cubic AuBa (No. 225) was studied in r2SCAN meta-GGA, where its Fermi-level DOS projected onto Ba 5d orbitals (per eV per Ba atom) equals 0.73 and its Fermi-level DOS projected onto Au 5d orbitals (per eV per Au atom) equals 0.020.
tetragonal Al4BaRhSi2 (No. 123) was studied in r2SCAN meta-GGA, where its plasma frequency ω_p equals 3.52 eV, its r.m.s. Fermi speed equals 6.06 ×10⁵ m/s, its electrical resistivity times electron MFP equals 26.2 ×10⁻¹⁶ Ω m², its smallest intraband plasma frequency equals 3.12 eV, its largest intraband plasma frequency equals 3.70 eV and its ρ_0λ along the best axis equals 23.5 ×10⁻¹⁶ Ω m².
Within r²SCAN shifted to the HSE06 gap, SrLu2F8 (C2/m) is found to have a n(0) of 1.55, a high-frequency dielectric constant of 2.39, a n(589 nm) of 1.55, a birefringence Δn at long wavelengths of 0.021, an optical birefringence at 589 nm of 0.021 and a ν_d of 110.
Within HSE06 hybrid DFT, monoclinic MnO6OsSb2 (No. 14) is found to have a calculated bandgap energy of 1.39 eV.
Within r2SCAN meta-GGA, SrMnN3 (Cmcm) is found to have an average QTAIM atomic volume of Sr of 17.5 Å^3, an average QTAIM atomic volume of Mn of 9.6 Å^3 and an average QTAIM atomic volume of N of 13.7 Å^3.
Within r2SCAN meta-GGA, hexagonal As2NiY2 (No. 194) is found to have an average QTAIM atomic volume of Y of 15.3 Å^3, an average QTAIM atomic volume of Ni of 15.7 Å^3 and an average QTAIM atomic volume of As of 28.5 Å^3.
orthorhombic Al9Co4Ti11 (No. 65) was studied in r2SCAN meta-GGA, where its plasma frequency ω_p equals 1.72 eV, its r.m.s. Fermi speed equals 1.93 ×10⁵ m/s, its electrical resistivity times electron MFP equals 36.5 ×10⁻¹⁶ Ω m², its smallest intraband plasma frequency equals 1.42 eV, its largest intraband plasma frequency equals 2.10 eV and its ρ_0λ along the best axis equals 28.0 ×10⁻¹⁶ Ω m².
trigonal Ba3Cu2Mg2P4 (No. 164) was studied in r2SCAN meta-GGA, where its B/G equals 1.47, its P-wave velocity V_P equals 5.03 km s⁻¹, its shear sound velocity equals 3.01 km s⁻¹, its average sound velocity equals 3.33 km s⁻¹, its Θ_D equals 343 K and its minimum phonon thermal conductivity equals 0.74 W/m·K.
Within r2SCAN meta-GGA, monoclinic La5Li3O12Sr3 (No. 6) is found to have a La 5d electron count per atom (filled states) of 1.2, a barycentre of the filled part of the La 5d band referenced to the valence band edge E_v of -1.92 eV, a La 4f electron count per atom (filled states) of 0.2, a barycentre of the filled part of the La 4f band referenced to the valence band edge E_v of -1.08 eV, an O 2p electron count per atom (filled states) of 5.0 and a barycentre of the filled part of the O 2p band referenced to the valence band edge E_v of -1.31 eV.
Within r2SCAN meta-GGA, hexagonal In3SZr5 (No. 193) is found to have an interband ε_2 at 3 eV of 11 and an interband ε_2 at 5 eV of 10.
Sc2Au4ZnIn (R-3m) was studied in r2SCAN meta-GGA, where its CIE L* equals 78, its CIELAB a* equals 4, its b* coordinate in CIELAB colour space equals 10 and its chroma (C*_ab) equals 11.
Within r2SCAN meta-GGA, cubic FSi64 (No. 215) is found to have an elastic constant C11 of 160 GPa, an elastic constant C12 of 65.5 GPa and an elastic constant C44 of 69.4 GPa.
monoclinic CoGaRh6 (No. 12) was studied in r2SCAN meta-GGA, where its density of states at the Fermi level equals 0.73 per eV per atom.
Within r2SCAN meta-GGA, monoclinic Ac2O6Rb3Y (No. 12) is found to have an electron effective mass at 7° from the normal to the bc plane of 0.44 m_e, an electron effective mass m_e* along the b direction of 0.46 m_e and an effective electron mass at 7° to the c direction of 0.50 m_e.
Within r2SCAN meta-GGA, tetragonal FeGa2MnPt2Ti2 (No. 115) is found to have a spontaneous magnetization of 0.19 T and an electron spin polarisation at ε_F of -23 %.
Within r2SCAN meta-GGA, hexagonal Fe6Ge6Zr (No. 191) is found to have an E_form of -0.21 eV per atom.
Within r2SCAN meta-GGA, RuSb (Pnma) is found to have an elastic constant C44 of 61.4 GPa, an elastic constant C55 of 81.2 GPa and an elastic constant C66 of 112 GPa.
Within r2SCAN meta-GGA, MgCu5In7 (Imm2) is found to have an E_form of 0.01 eV per atom.
tetragonal RuTi2Zn (No. 123) was studied in r2SCAN meta-GGA, where its absorption cross section per unit volume of a small sphere in water from 400 to 700 nm equals 11 μm²/μm³ and its absorption cross section per unit volume of a small sphere in water from 700 to 1350 nm equals 3.6 μm²/μm³.
Within r²SCAN shifted to the HSE06 gap, rhombohedral Ba3O6PtZn (No. 167) is found to have a n(0) of 2.11, a high-frequency dielectric constant of 4.45, a n(589 nm) of 2.16, a birefringence Δn at long wavelengths of 0.091, an optical birefringence at 589 nm of 0.103 and a ν_d of 29.
Within HSE06 hybrid DFT, tetragonal strontium copper tungstate (No. 139) is found to have a calculated smallest direct gap of 3.24 eV.
Within r2SCAN meta-GGA, Cr3SiB4 (Pmmm) is found to have an elastic constant C11 of 467 GPa, an elastic constant C12 of 130 GPa, an elastic constant C13 of 147 GPa, an elastic constant C22 of 581 GPa, an elastic constant C23 of 134 GPa and an elastic constant C33 of 605 GPa.
Within r²SCAN+rVV10, Cu2VSe4 (P-42m) is found to have a maximum ρλ over the transport axes of 27.8 ×10⁻¹⁶ Ω m².
monoclinic Rh2SnY2 (No. 15) was studied in r2SCAN meta-GGA, where its CIE L* equals 76, its CIELAB a* equals 0.00, its b* coordinate in CIELAB colour space equals 2 and its chroma (C*_ab) equals 2.